Calculated properties

FePd2Au [#123], 120-degree spiral spin configuration | DFT (LDA) | net magnetization: 0.00 μB per atom
Cr2Co3Ir3 [#69] | optPBE-vdW (remark: doubtful) | net magnetization: 0.01 μB per atom
FeCo2PtN [#123], biaxially strained by +2% in the (001) plane, cell otherwise fixed | r2SCAN-L | net magnetization: 1.27 μB per atom
ScPtCo2 [P4/mmm], spins parallel | DFT (LDA) | net magnetization: 0.60 μB per atom
MnCu3Al2 [Cmmm], at 8 GPa | TASK | net magnetization: 0.61 μB per atom
ReRuFeAl [F-43m] | DFT-r2SCAN | net magnetization: 0.60 μB per atom
SnReSe4 [#10] | rev-vdW-DF2 | net magnetization: 0.13 μB per atom
Co6PdGe4 [#156] | vdW-DF2 | net magnetization: 0.31 μB per atom